PBEsol predicts that an isolated sheet of Sn2TaHfS8 (-1.5% biaxial strain in its plane) has an average nearest-neighbour interatomic distance of 2.493 Å, an out-of-plane distance between the outermost atoms of 3.069 Å, a shortest Hf–neighbor distance in the first coordination shell of 2.515 Å and a maximum first-shell Hf–neighbour separation r_max of 2.557 Å.